Calculated properties

Li2 Rb1 Sb2 Sc1 (P-3m1) | DFT-HSE06 | theoretical smallest direct gap: 1.130 eV
ordered Mg0.6Zn0.4O (C2/m) | DFT-PBEsol (remark: doubtful) | hole mass (harmonic mean over directions): 0.968 m_e
Bi4S3SeTe2 (R3m) | r2SCAN+rVV10 | volume: 29.3 Å³ per atom
Li2TiI6 (R-3) | PBEsol+DMFT | largest lasting moment of a d shell in the paramagnet: 0.000 μB | largest instantaneous moment of a d shell: 1.381 μB
AlB4N5 (I-4m2), +1% uniaxial strain along [110] | DFT-HSE06 | theoretical smallest direct gap: 5.038 eV
C6 Hf1 Ta2 V3 (P4/mmm) | PET-MAD-S 1.6 (machine-learned potential) | elastic constant C44: 103.4 GPa | Poisson's ratio (Hill average): 0.251 | longitudinal speed of sound in a polycrystal: 6.706 km/s | transverse speed of sound in a polycrystal: 3.868 km/s | elastic Debye temperature: 585.7 K
Ag1 In1 Mg2 Te4 (I-42m) | PET-MAD-S 1.6+D3(BJ) (machine-learned potential) | bulk modulus: 39 GPa
Al1 C1 Zr2 (P63/mmc), at the lattice parameters of Ta2AlC | DFT-r2SCAN | mean distance to the nearest neighbour: 2.349 Å | mean distance from the Zr site to its 3 nearest neighbours: 2.190 Å
ordered Mg0.5Zn0.5O (P-6m2), uniaxially strained by +2.4% along [1-100], zero transverse strain | DFT (LDA) | energy relative to the unstrained cell: 4.012 meV/atom | uniaxial stress, positive in tension: 4.815 GPa
Cd2 O5 Sc2 (R3m) | MACE-MPA-0 (machine-learned potential) | bulk modulus: 124 GPa
spinel MgIn2O4 (Fd-3m) | DFT-r2SCAN | theoretical band gap: 2.60 eV
L10 FePt (P4/mmm) | AM05 | lowest optical phonon at the zone centre (negative if imaginary): 170.4 cm⁻¹
Nb1 Pt1 Rh1 Zn1 (I-4m2) | DFT-PBEsol | resistivity at 300 K: 24.5 μΩ cm
BaSrMo2O8 (Pm) | PET-OMAD-S (machine-learned potential) | bulk modulus: 43 GPa
ordered Ge0.25Sn0.625Si0.125 (Cmm2), (001) biaxial strain, ε = -1.5% | MS2 | density of states within about 0.2 eV of the Fermi level: 0.074 states/eV per atom
Ru2CuAl9 (P-3m1) | DFT-PBEsol | density of states within about 0.4 eV of the Fermi level: 0.355 states/eV per atom | shear modulus (Hill average): 63.99 GPa | Young's modulus (Hill average): 166.2 GPa | elastic constant C11: 239.0 GPa | elastic constant C12: 101.3 GPa | elastic constant C13: 87.14 GPa